Simulation summary

monoclinic Fe7Co (space group C2/m), [001] axis strained uniaxially by -1.5% by PBE => density of electronic states g(E) within roughly 0.2 eV on either side of the Fermi level 0.795 states/eV per atom, spin polarization near the Fermi level 27.44 %, max. atomic spin moment ms 2.422 Bohr magnetons, strain energy per atom 2.186 meV atom⁻¹, uniaxial stress (tension positive) -4.142 GPa